First-principles data

## Sb substitution for Si at the (111) TB in MnP-type NiSi, 1.14 nm² per solute atom
r²SCAN results
remark: not checked against measurements
energy of the solute at its most stable segregation site minus that on a substitutional site in bulk NiSi: -0.52 eV